Computed values

| formula | theory | remark | result |
|---|---|---|---|
| P42/mnm MgF2(100) on Pnma BaSi2O5(100) | r2SCAN+rVV10 | - | work of separation 0.32 J/m²; shortest distance across 2.56 Å; interface dipole 1.04 eV |
| cubic YNiBi(110) on top of Nowotny–Juza LiZnP(110) | r2SCAN+rVV10 | - | work of separation 1.09 J/m²; shortest distance across 2.30 Å; interface dipole 0.06 eV |
| B-terminated ScB2(0001) with a RuAl(110) overlayer | r2SCAN+rVV10 | - | work of separation 5.14 J/m²; work of adhesion (at most twice the metal's surface energy) 5.14 J/m²; contact angle 26 degrees; spacing 1.70 Å |
| B2 TmTl(100) on top of tetragonal Ba3In2O6(001) | r2SCAN+rVV10 | this method failed a lab check: work of separation | work of separation 2.46 J/m² |
| Pnnm PtGe2(110) on Pm-3n Nb3Sn(110) | r2SCAN+rVV10 | - | work of separation 4.38 J/m²; shortest distance across 2.54 Å; contact potential 0.86 eV |
| B-terminated MoB2(0001) with a Cu3Au(111) overlayer | r2SCAN+rVV10 | - | work of separation 2.89 J/m²; work of adhesion (at most twice the metal's surface energy) 2.89 J/m²; contact angle 39 degrees; spacing 1.93 Å |
| tetragonal FeGa3(101) on top of tetragonal InGaSb2(112) [zincblende (110)] | r2SCAN+rVV10 | - | work of separation 1.75 J/m²; shortest distance across 2.24 Å; interface dipole 0.17 eV |
| OsB2(210) with a Na(110) overlayer | r2SCAN+rVV10 | - | work of separation 1.86 J/m²; work of adhesion (at most twice the metal's surface energy) 0.53 J/m²; contact angle 0 degrees; spacing 1.31 Å |
| Nb(110) on ZrO2(001) (baddeleyite structure) | r2SCAN+rVV10 | this method failed a lab check: a work of adhesion's change between two substrates | work of separation 2.42 J/m²; work of adhesion (at most twice the metal's surface energy) 2.42 J/m²; contact angle 91 degrees |
| cubic AlP(110) on top of tetragonal BaSrTi2O6(100) [perovskite (110)] | r2SCAN+rVV10 | - | work of separation 1.56 J/m²; shortest distance across 1.82 Å; interface dipole 2.20 eV |
| tetragonal Sn(100) on top of orthorhombic Ag2SeO4(011) | r2SCAN+rVV10 | this method failed a lab check: work of separation | work of separation 0.86 J/m² |
| P41212 Ti5Si4(001) on P4/mmm BaNb4O6(001) | r2SCAN+rVV10 | - | work of separation 1.99 J/m²; shortest distance across 1.90 Å; contact potential 0.41 eV |